When CaB2 in No. 191 is calculated with r2SCAN, the magnetic moment is 0.00 Bohr magnetons per atom.
We ran r2SCAN+rVV10 on the (1 0 0) surface of KSbSe2 in No. 9 (remark: may be polar) and found that its surface energy is 0.25 J/m².
When the (10-10) surface of ordered CuIn0.5Ga0.5O2 in No. 164 is calculated with r2SCAN+rVV10, the surface energy is 0.87 J/m².
When TiW in No. 12 is calculated with r2SCAN, the volume per atom is 16.4 Å³/atom.
We ran HSE06 on TeO2 in No. 19 (remark: with a line 67% as strong at 419 cm⁻¹) and found that its frequency of the highest-intensity Raman-active mode at the HSE06 level is 691 cm-1.
We ran a model fitted to full electron-phonon transport (PBEsol, on bands fitted to HSE06's, with spin-orbit coupling) on ordered CdGe0.5Si0.5P2 in No. 82 (carriers: holes) and found that its highest direction-averaged hole power factor (PF), modeled by a fit to full matrix elements is 13 μW/(cm K²).
When As2Te2O9 in No. 167 is calculated with r2SCAN, the shear modulus of elasticity is 46 GPa and the Young's modulus is 122 GPa.
When KTlSe in No. 62 is calculated with r2SCAN+rVV10, the density is 5.48 g/cm^3, the formation energy ΔEcp relative to the most competing phases is -17 meV atom⁻¹ and the crystal binding energy relative to isolated atoms is 2.87 eV atom⁻¹.
We ran r2SCAN, of the electrons alone, at long wavelengths on ZrMo6O20 in No. 2 and found that its real part of the refractive index is 2.170 and its birefringence magnitude is 0.166.
When Mg3InN in No. 221 is calculated with r2SCAN, the enthalpy of formation is -0.43 eV atom⁻¹.
When SrLaC4 in No. 141 is calculated with r2SCAN, the density is 4.28 g/cm^3, the formation energy ΔEcp relative to the most competing phases is 23 meV atom⁻¹, the crystal binding energy relative to isolated atoms is 6.25 eV atom⁻¹ and the DOS at the Fermi level is 0.17 per eV per atom.
We ran r2SCAN on SrPbDyTaO6 in No. 14 and found that its formation energy ΔEcp relative to the most competing phases is 22 meV atom⁻¹.